Computed values

According to PBEsol+D3, a C dopant on a B site (site 2 of 2) in BS2 (P2_1/c) (site fraction 1/8) has a calculated gap between the highest occupied and lowest unoccupied levels of 0.509 eV.
According to HSE06 hybrid DFT, a neutral La interstitial in CsLaPbF6 (P3) (27 atoms per supercell) (remark: doubtful) has a calculated gap between the highest occupied and lowest unoccupied levels of 0.000 eV, a total spin moment ms of the cell of 0.000 Bohr magnetons and a max. atomic spin moment ms of 0.000 Bohr magnetons.
At the r2SCAN50 level, a Li dopant on a Nb site in zeta-Nb2O5 (site fraction 1/8) shows a calculated gap between the highest occupied and lowest unoccupied levels of 5.899 eV, a total spin moment ms of the cell of 4 Bohr magnetons and a max. atomic spin moment ms of 1.457 Bohr magnetons.
At the HSE06 hybrid DFT level, a Ga dopant on a Hg site (site 1 of 3) in Hg3S2Se (Cc) (site fraction 1/18) shows a calculated gap between the highest occupied and lowest unoccupied levels of 0.000 eV.
At the PBEsol+SOC level, GdTlSe2 (R-3m) shows a calculated gap between the highest occupied and lowest unoccupied levels of 0.127 eV.
According to DFT-LDA, In4PAs3 (Pmn2_1) has a calculated gap between the highest occupied and lowest unoccupied levels of 0.000 eV.
At the r2SCAN+rVV10 level, a Sn dopant on a Si site (site 5 of 8) in GeSi8C (Cm) (3.12% Sn doping) shows a calculated gap between the highest occupied and lowest unoccupied levels of 0.000 eV.
At the r2SCAN+D3(BJ) level, In6NP5 (P3m1) shows a calculated gap between the highest occupied and lowest unoccupied levels of 0.000 eV.
According to rev-vdW-DF2, tetradymite-type Sb2SeTe2 (R-3m) has a calculated gap between the highest occupied and lowest unoccupied levels of 0.018 eV.
At the r2SCAN+D4 level, a neutral As interstitial in In2NAs (P1) (24-atom cell) shows a calculated gap between the highest occupied and lowest unoccupied levels of 0.000 eV.
At the DFT (PBEsol) level, a neutral Al vacancy (site 2 of 2) in In3AlNP3 (R3m) (48-atom cell) shows a calculated gap between the highest occupied and lowest unoccupied levels of 0.000 eV.
According to DFT (PBEsol), Ga5Al2As6Sb (Cm) (remark: doubtful: it relaxed to a cell whose proportions differ from the given one's by over 8%) has a calculated gap between the highest occupied and lowest unoccupied levels of 0.000 eV.
According to SOGGA11, Pb substituting for Al (site 6 of 6) in Al6PAsSb4 (P1) (1 in 24) has a calculated gap between the highest occupied and lowest unoccupied levels of 0.000 eV.
According to DFT-LDA, a neutral Cd vacancy (site 5 of 7) in Cd7STe6 (R3m) (42-atom cell) has a calculated gap between the highest occupied and lowest unoccupied levels of 0.000 eV.
According to r2SCAN meta-GGA, the neutral Se vacancy (4-fold site) in SnZnSe2 (Pmmn) (32 atoms per supercell) has a calculated gap between the highest occupied and lowest unoccupied levels of 0.075 eV.
According to HSE06 hybrid DFT, a neutral Si vacancy (site 3 of 11) in GeSi15 (Pmm2) (32-atom cell) has a calculated gap between the highest occupied and lowest unoccupied levels of 0.000 eV.